{"formula": "tetragonal intermetallic Mg5Y(101) surface", "sg": "P4/mmm, No. 123", "case": "13.3-Å-thick slab", "xc": "r2SCAN", "surface energy [J/m²]": 0.9}
{"formula": "Hf2V3Rh", "sg": "R-3m", "case": "neutral Hf-on-V antisite, 24-atom cell, from the pure elements", "xc": "r2SCAN-L", "remark": "doubtful: it includes the strain energy of another functional's geometry", "E_f [eV]": 0.9}
{"formula": "monoclinic InAl4As2Sb3(010) surface", "sg": "Cm, No. 8", "case": "4.3-Å-thick slab", "xc": "HSE12", "valence band maximum below the vacuum level [eV]": 5.8}
{"formula": "trigonal LaIrSbO6", "sg": "P312, No. 149", "case": "F substituting for O (F_O), 1/18 substitution", "xc": "BLYP", "remark": "doubtful: it includes the strain energy of another functional's geometry", "substitution energy [eV]": -1.0}
{"formula": "tetragonal Be2SnPbSb4 (beryllium tin lead antimonide)", "sg": "I-4, No. 82", "xc": "WC", "DOS within ~0.4 eV of E_F [states/eV per atom]": 0.132}
{"formula": "rhombohedral Hg2Zn2SeTe3", "sg": "R3m, No. 160", "xc": "r2SCAN", "lattice constant a [Å]": 4.402, "cell length c [Å]": 43.51}
{"formula": "orthorhombic Ti5C4O", "sg": "Immm, No. 71", "xc": "PBEsol", "volume per atom [Å³/atom]": 10}
{"formula": "hexagonal Ti4InGeC2", "sg": "P-6m2, No. 187", "case": "neutral vacancy on the Ti sublattice (V_Ti) (site 1 of 2), 32-atom simulation cell", "xc": "r2SCAN", "remark": "doubtful: the average over energy may be far from the value at the Fermi level itself, and can even change the other way", "DOS within ~0.4 eV of E_F [states/eV per atom]": 0.393}
{"formula": "cubic Ba2ZrTiO6 (barium zirconium titanium oxide)", "sg": "Fm-3m, No. 225", "case": "neutral F interstitial defect (F_i), 30-atom simulation cell", "xc": "r2SCAN", "net spin magnetization integrated over the cell [μ_B]": 1, "largest local magnetic moment (spin contribution) [μ_B]": 0.564}
{"formula": "tetragonal Cd4AsSe2I(100) surface", "sg": "I-42m, No. 121", "case": "6.2-Å-thick slab", "xc": "HSE06", "mean nearest-neighbour distance [Å]": 2.565, "slab thickness d between the centres of the outermost atoms [Å]": 4.209, "closest atom–atom distance [Å]": 2.463}
{"formula": "tetragonal intermetallic Zr2PdGa", "sg": "P4/mmm, No. 123", "xc": "OFR2", "computed energy gap [eV]": 0.0}
{"formula": "Sr2TaNbN2O4", "sg": "I4", "xc": "MACE-MPA-0+D3(BJ) (machine-learned potential)", "ΔE_f [eV/atom]": -2.5}
{"formula": "InGaP2", "sg": "P3m1", "case": "(11-20) surface, 6.0 Å film", "xc": "HSE06@PBE", "computed energy gap [eV]": 1.8, "expt.": "bulk InGaP2 (phase not stated): band gap 1.8 eV"}
{"formula": "orthorhombic IrIn2BiO8 (iridium indium bismuth oxide)", "sg": "Cmmm, No. 65", "case": "(010) surface, 3.5-Å-thick slab", "xc": "HSE06", "remark": "not the ground state", "largest local magnetic moment (spin contribution) [μ_B]": 0.892}
{"formula": "TiPdTe4", "sg": "P-3m1", "case": "Pt substituting for Pd, 1 in 4", "xc": "PBEsol", "remark": "doubtful: it includes the strain energy of another functional's geometry", "substitution energy [eV]": -0.2}
{"formula": "MnPt3O6", "sg": "Cmmm", "case": "neutral O interstitial, 30-atom cell", "xc": "MGGAC", "remark": "not the ground state", "net spin magnetization integrated over the cell [μ_B]": 14.99, "largest local magnetic moment (spin contribution) [μ_B]": 4.501}